Simulation summary

1. Ag$_{3}$PSe$_{4}$ (Pmn2$_{1}$, No. 31), Cr substituting for Ag (site 2 of 2), site fraction 1/12: r²SCAN calculated gap between the highest occupied and lowest unoccupied levels 0.142 eV
2. Al$_{4}$Fe$_{5}$W (101) (P4/mmm, No. 123), film thickness 8.5 Å: GGA-PBEsol calculated E$_{gap}$ 0.00 eV
3. Al$_{3}$Fe (P4$_{2}$/mnm, No. 136): HSE calculated E$_{gap}$ 0.65 eV
4. Al$_{2}$Cu$_{2}$Pd$_{3}$Pt (Fmm2, No. 42): GGA-PBEsol speed of sound (longitudinal, polycrystalline) 5.121 km/s, transverse acoustic velocity v$_{T}$ in polycrystalline form 2.522 km/s, Debye temperature from elastic wave velocities 354.5 K
5. HfS$_{4}$Zr, neutral Hf vacancy in a sheet, 24-atom host supercell, chemical potentials taken from the elemental phases: HSE (remark: doubtful: it includes the strain energy of another functional's geometry) ΔE$_{f}$ 7.97 eV
6. zinc-blende HgSe (F-43m, No. 216), Co substituting for Hg, x_Co = 12.5%: PBEsol+U+SOC calculated gap between the highest occupied and lowest unoccupied levels 0.000 eV
7. Ba$_{2}$Hf$_{3}$O$_{12}$Pb$_{2}$Zr (P-4m2, No. 115): r²SCAN electron effective mass 0.39 m0
8. AgFSrTe (P4/nmm, No. 129): GGA-PBEsol ΔH$_{f}$ -1.95 eV atom⁻¹
9. BiSb$_{2}$Sc$_{4}$ (I-42d, No. 122): r²SCAN density of states N(E) averaged over approximately E$_{F}$ ± 0.4 eV 0.960 states/eV per atom
10. S$_{4}$SnZr (110) (Imma, No. 74), film thickness 5.1 Å: DFT-LDA E$_{vac}$ − E$_{VBM}$ 6.20 eV
11. Au$_{4}$Ca$_{3}$Sr (P4/mmm, No. 123), neutral Ca-on-Au antisite defect, 32-atom host supercell, chemical potentials taken from the elemental phases: r²SCAN+SOC (remark: doubtful: it includes the strain energy of another functional's geometry) ΔE$_{f}$ 1.89 eV
12. InSnZn (110) (F-43m, No. 216), film thickness 9.3 Å: HISS (remark: doubtful: it includes the strain energy of another functional's geometry) surface energy σ 0.50 J m-2
13. Al$_{4}$CuPt (001) (C2/m, No. 12), film thickness 7.0 Å: SG4 (remark: doubtful: it includes the strain energy of another functional's geometry) surface energy σ 1.97 J m-2
14. B$_{12}$BaY (P4/mmm, No. 123), neutral interstitial Y, 28-atom host supercell, chemical potentials taken from the elemental phases: DFT-LDA (remark: doubtful: it includes the strain energy of another functional's geometry) ΔE$_{f}$ 3.75 eV
15. MoZr$_{5}$ (101) (P4/mmm, No. 123), film thickness 9.5 Å: HSE density of states N(E) averaged over approximately E$_{F}$ ± 0.2 eV 1.055 states/eV per atom
16. Fe$_{5}$Ir (100) (Cmmm, No. 65), film thickness 4.0 Å: GGA-PBEsol magnetic moment per atom 2.36 μB/atom
17. SrCo2Sb2 (I4/mmm), (101) surface, 12.0 Å film: r²SCAN mean nearest-neighbor separation 2.651 angstrom, z$_{max}$ − z$_{min}$ of the slab's atomic positions 11.69 angstrom, closest atom–atom distance 2.490 angstrom
18. Ga$_{2}$GeS (110) (I-42d, No. 122), film thickness 7.9 Å: r²SCAN mean nearest-neighbor separation 2.393 angstrom, z$_{max}$ − z$_{min}$ of the slab's atomic positions 6.910 angstrom, closest atom–atom distance 2.360 angstrom
19. KTmS2 (R-3m): PBEsol+SOC density of states N(E) averaged over approximately E$_{F}$ ± 0.2 eV 1.899 states/eV per atom, highest spin moment of any atom 1.492 μB, largest orbital moment magnitude on any atom 2.573 μB
20. As2SSe2 (C2/m), Te substituting for Se (3-fold site), 1 in 12: M08-HX calculated largest eigenvalue gap in the neighborhood of the Fermi level 2.897 eV, calculated gap between the highest occupied and lowest unoccupied levels 2.897 eV; vs measured: undoped As2SSe2 (amorphous): optical gap = 1.94 eV
21. La3RuTe (C2/m), (010) surface, 4.3 Å film: r²SCAN density of states N(E) averaged over approximately E$_{F}$ ± 0.2 eV 0.823 states/eV per atom
22. MgPd2Au5 (Pbam), neutral Mg-on-Pd antisite, 32-atom cell: GGA-PBEsol density of states N(E) averaged over approximately E$_{F}$ ± 0.4 eV 0.283 states/eV per atom
23. CoIn$_{2}$ (100) (Fddd, No. 70), film thickness 7.7 Å: r²SCAN mean nearest-neighbor separation 2.534 angstrom, z$_{max}$ − z$_{min}$ of the slab's atomic positions 6.714 angstrom
24. Ti5Ge (Cmmm), (010) surface, 6.4 Å film: OFR2 density of states N(E) averaged over approximately E$_{F}$ ± 0.2 eV 2.023 states/eV per atom